LaTiTaO6 [C2] / r²SCAN (remark: signs depend on the cell's orientation) / piezoelectric strain coefficient (d14): 1.2 pC/N / piezoelectric strain coefficient (d16): -0.2 pC/N / piezoelectric strain coefficient (d21): 0.0 pC/N / piezoelectric strain coefficient (d22): 1.4 pC/N / piezoelectric strain coefficient (d23): -1.2 pC/N / piezoelectric strain coefficient (d25): 0.6 pC/N
tetragonal MgMn5O8 [I-4m2] / r²SCAN+U and HSE06 (remark: signs depend on the cell's orientation) / piezoelectric strain coefficient (d15): -0.9 pC/N / piezoelectric strain coefficient (d31): 0.1 pC/N
orthorhombic Ba2HoInSe5 [Cmc2_1] / r²SCAN+rVV10 and r²SCAN (remark: signs depend on the cell's orientation) / piezoelectric strain coefficient (d15): 1.3 pC/N / piezoelectric strain coefficient (d24): 6.0 pC/N / piezoelectric strain coefficient (d31): -1.0 pC/N / piezoelectric strain coefficient (d32): 5.7 pC/N / piezoelectric strain coefficient (d33): -1.0 pC/N
tetragonal AlZrSbO6 [P4_2nm] / r²SCAN (remark: signs depend on the cell's orientation) / piezoelectric strain coefficient (d15): -3.8 pC/N / piezoelectric strain coefficient (d31): -0.7 pC/N / piezoelectric strain coefficient (d33): 0.7 pC/N
YBiFe2O6 [R3] / r²SCAN+U and HSE06 (remark: signs depend on the cell's orientation) / piezoelectric strain coefficient (d11): 3.6 pC/N / piezoelectric strain coefficient (d14): -3.8 pC/N / piezoelectric strain coefficient (d15): 18.4 pC/N / piezoelectric strain coefficient (d22): 2.8 pC/N / piezoelectric strain coefficient (d31): 0.2 pC/N / piezoelectric strain coefficient (d33): 16.2 pC/N
monoclinic SnSbF5 [Cc] / r²SCAN (remark: signs depend on the cell's orientation) / piezoelectric strain coefficient (d31): 11.9 pC/N / piezoelectric strain coefficient (d32): -8.7 pC/N / piezoelectric strain coefficient (d33): -16.4 pC/N / piezoelectric strain coefficient (d35): 59.9 pC/N
Zn2VN3 [Cmc21] / r²SCAN (remark: signs depend on the cell's orientation) / piezoelectric strain coefficient (d15): -2.4 pC/N / piezoelectric strain coefficient (d24): -2.6 pC/N / piezoelectric strain coefficient (d31): -1.8 pC/N / piezoelectric strain coefficient (d32): -2.7 pC/N / piezoelectric strain coefficient (d33): 3.7 pC/N
monoclinic Ba2GeSi3O10 [P2_1] / r²SCAN (remark: signs depend on the cell's orientation) / piezoelectric strain coefficient (d34): -0.2 pC/N / piezoelectric strain coefficient (d36): 0.0 pC/N